Simulation summary

* a free-standing (011) film of 8 cation layers cut from polar orthorhombic (Pca21) HfO2, polar axis c, at +3% biaxial strain, with 1 × (OH⁻ added on the positive face and H⁺ added on the negative face) per 39 Å² cell: r²SCAN+rVV10 (remark: not checked against measurements) average Bader charge per cation in cation layer 1 from the P+ surface 2.61 e, average Bader charge per cation in cation layer 2 from the P+ surface 2.65 e, average Bader charge per cation in cation layer 3 from the P+ surface 2.66 e, average Bader charge per cation in cation layer 4 from the P+ surface 2.66 e, average Bader charge per cation in cation layer 5 from the P+ surface 2.67 e, average Bader charge per cation in cation layer 6 from the P+ surface 2.66 e
* slab model of the orthorhombic Pca21 ZrO2 (100) surface (free-standing, 2 cation layers), polar axis c, with 2 × (O replaced by 2 F) on each face per 26 Å² cell: r²SCAN+rVV10 (remark: not checked against measurements) layer-averaged cation Bader charge (cation layer 1 from the surface, mean of top and bottom) 2.77 e
* substrate-free Hf0.5Zr0.5O2 film 6 cation layers thick, cut parallel to the (100) plane of the monoclinic P21/c crystal, Hf and Zr in alternate planes, bare: r²SCAN+rVV10 (remark: not checked against measurements) layer-averaged cation Bader charge (cation layer 1 from the surface, mean of top and bottom) 2.57 e, layer-averaged cation Bader charge (cation layer 2 from the surface, mean of top and bottom) 2.65 e, layer-averaged cation Bader charge (cation layer 3 from the surface, mean of top and bottom) 2.66 e